Compound & Space group & Method & Density [g/cm³] & Cohesive energy [eV/atom] & States at Fermi level [per eV per atom] \\
\hline
Ac2CuGa & Fm-3m & r²SCAN & 8.40 & 3.74 & 0.738 \\